DFT results

r²SCAN+rVV10 run on LiIrIn2 (Fm-3m) finished: bulk modulus = 123 GPa
DFT (r2SCAN) run on Cs3RbPb2Si2 (I-4c2, No. 120) finished: bulk modulus = 12 GPa
DFT-PBEsol run on HoScHg (Pnma) finished: bulk modulus = 73 GPa
DFT (r2SCAN) run on Co3Pd2O9 (P-1) finished: bulk modulus = 218 GPa